r²SCAN gives an In atom (bonded to 4 O; to 5 O without the defect; 2.21 Å from the defect) at an O vacancy (charge +2; the missing O was bonded to 1 In, 1 Ga and 2 Zn; nearest metals Zn at 2.1 Å, In at 2.2 Å, Zn at 2.3 Å, Ga at 2.6 Å and Ga at 3.6 Å) in InGaZnO₄ quenched into the amorphous state at 3 K ps⁻¹ (remark: not checked against measurements; a learned potential made the glass; includes a lasting rearrangement of the glass; without the cell's charged background, about 0.2 eV higher per unit of positive charge; with the core hole its sign may differ) an initial-state In 1s binding-energy shift (relative to its element's mean in the defect-free film) of 0.78 eV and an initial-state In 1s binding-energy shift (relative to the same atom without the defect) of 0.64 eV.